Calculated properties

| Formula | System | Method | Remark | Cu 2p3/2 BE (vs. E_F, one-point calibration to experiment) [eV] | Cu 2p3/2 binding energy shift relative to the substrate peak [eV] | Initial-state contribution to the Cu 2p3/2 core-level shift relative to the substrate peak [eV] | Final-state relaxation term in BE(Cu 2p3/2) − BE(substrate Cu 2p3/2) [eV] |
|---|---|---|---|---|---|---|---|
| bare Cu(111) slab | surface Cu atom (bonded to 9 Cu, and to N of the adsorbate; 0.1 Å above the adsorbate-free surface's top heavy atom) beside intact adsorbed SiH3(NEt2), coverage = 1.14/nm2 | r2SCAN ΔSCF on r2SCAN+rVV10 geometries | its lab check passed, but had no case like this | 932.60 | -0.20 | -0.24 | 0.04 |